DFT results

[r2SCAN] amorphous oxide of Ga and Zn in the atomic ratio 1:1, O atom (bonded to 2 Ga and 1 Zn; 2.89 Å from the defect) at an O vacancy (charge 0; the missing O was bonded to 2 Ga and 1 Zn; nearest metals Ga at 1.5 Å, Ga at 1.7 Å, Ga at 3.5 Å, Ga at 3.6 Å and Zn at 3.6 Å) (remark: not checked against measurements; a learned potential made the glass; includes a lasting rearrangement of the glass; with the core hole its sign may differ): O 1s binding energy shift in the initial-state approximation, relative to the O mean in the pristine film = 0.25 eV, initial-state contribution to the O 1s binding energy shift, referenced to the same atom with no defect present = 0.05 eV
[LAK with a full core hole on r2SCAN geometries] amorphous oxide of In and Zn in the atomic ratio 1:3, O atom (neighbours Zn at 1.90 Å (which has 4 O), Zn at 1.98 Å (4 O), Zn at 2.04 Å (4 O), Zn at 2.05 Å (5 O)), sample 5, generated by quenching, no defect introduced, smeared by 1 eV, energy axis anchored to the peak position measured for ZnO (remark: such values missed their lab check; a learned potential made the glass): O K-edge absorption onset at a cross section of 0.25 Mb = 531.93 eV, O K-edge XAS centroid (528–548 eV) = 538.63 eV, energy position of peak 1 of 4 in the O K-edge X-ray absorption near-edge structure = 535.2 eV, absorption peak position E_peak at the O K edge (peak 2 of 4) = 540.0 eV, O K-edge XANES peak position (peak 3 of 4) = 541.9 eV, 4th peak energy in O K-XANES (of 4 peaks) = 546.8 eV